Simulation summary

1. α-cristobalite SiO2(101) with 4.9 single silanols per nm², Sr atom (bonded to 10 C, and to 2 O of the surface) of intact adsorbed Sr(C5Me5)2, coverage 0.61 per nm²: r²SCAN on r²SCAN+rVV10 geometries (remark: at best metastable, as a reacted form is lower) Sr Bader charge (ground state) 1.56 e, net Bader charge of the core-ionized strontium atom, core-hole charge included 1.98 e, ΔN_Bader of the adsorbate (core-hole state minus ground state, overestimates charge transfer) 0.07